compound & space group & theory & remark & formation energy from the elements [eV atom⁻¹] \\
\hline
cadmium indium selenide & Aem2 & DFT (PBE) & doubtful: it includes the strain energy of another functional's geometry & -0.55 \\
YPdSn & F-43m & MACE-MPA-0 (machine-learned potential) & - & -0.87 \\
Ga$_4$Al$_3$Sb$_3$As$_4$ & R3m & PET-MAD-S 1.6 (machine-learned potential) & - & -0.37 \\
CoCuGa6 & P-6m2 & DFT (PBEsol) & - & -0.04 \\
Ga$_3$AlAs$_2$Bi$_2$ & Cm & PBE+D4 & - & -0.06 \\
Mo$_2$HfCN$_2$ & I4/mmm & DFT (PBE) & doubtful: it includes the strain energy of another functional's geometry & -0.41 \\
BaPbHf$_2$O$_6$ & Pmm2 & DFT (PBEsol) & - & -2.98 \\
TlGaSeTe & P4$_2$/mcm & MACE-MPA-0 (machine-learned potential) & - & -0.48 \\